When the reaction CH3OH* → CH2OH* + H* on Mo(110) precovered with 2.3 (Cp) per nm² (1.75 nm² cell) is calculated with r2SCAN+rVV10//rev-vdW-DF2 (remark: the same calculation in rev-vdW-DF2 missed its lab check on clean surfaces' barriers), the forward activation barrier from the adsorbed reactant is 0.76 eV and the reverse activation barrier from the separately adsorbed products is 1.41 eV.
We ran optB88-vdW//rev-vdW-DF2 on the breakup of surface-bound HCOOH into adsorbed HCO and OH fragments on the (111) face of rhodium already carrying 3.0 CH2CHCH2 per square nanometer (surface cell area 1.01 nm²) (remark: the same calculation in rev-vdW-DF2 missed its lab check on clean surfaces' barriers) and found that its forward activation barrier from the adsorbed reactant is 0.23 eV, its reverse activation barrier from the separately adsorbed products is 0.42 eV and its ΔETS relative to the clean surface (gas-phase reference for both) is -0.08 eV.
When CH3N(CH3)CH2CH2NCH3* dissociation to CH3NCH2CHN(CH3)CH3* + H* on the NiSi(111) surface exposing both Ni and Si is calculated with rev-vdW-DF2 (remark: this method missed its lab check), the forward activation barrier from the adsorbed reactant is 1.26 eV.
We ran optB88-vdW//rev-vdW-DF2 on the loss of one H atom from adsorbed CHCH2OH to the Ir(111) surface, leaving CCH2OH* and H* (remark: the same calculation in rev-vdW-DF2 missed its lab check) and found that its forward activation barrier from the adsorbed reactant is 0.40 eV.
When the reaction Ru(dmbd)(CO)2* → Ru(CO)2* + dmbd* on Ru(10-11) (dmbd: 2,3-dimethylbutadiene) is calculated with RPBE//rev-vdW-DF2 (remark: DFT didn't follow the whole path), the forward activation barrier from the adsorbed reactant is 1.39 eV.
We ran rev-vdW-DF2 on the reaction SiH2I* → SiHI* + H* on Si-terminated C49-TiSi2(021) (axes a < c < b) (remark: this method missed its lab check) and found that its forward activation barrier from the adsorbed reactant is 0.31 eV.
When the bond scission of adsorbed SiClCH3 that gives CH3* and SiCl* on Si-terminated MoSi2(112) with the tetragonal crystal structure is calculated with r2SCAN+rVV10//rev-vdW-DF2 (remark: the same calculation in rev-vdW-DF2 missed its lab check), the forward activation barrier from the adsorbed reactant is 1.30 eV.
We ran rev-vdW-DF2 on Ti(NH3)I4* → Ti(NH2)(HI)I3* on N/Ti-terminated TiN(100) (remark: this method missed its lab check; further bonds break past the saddle; the top lies below the separated reactants or products) and found that its forward activation barrier from the adsorbed reactant is 1.35 eV.